First-principles data

Task: estimate the hybrid DFT (HSE06) result for tetragonal KCaAs (P4/nmm).
Answer: volume 33.6 Å³ per atom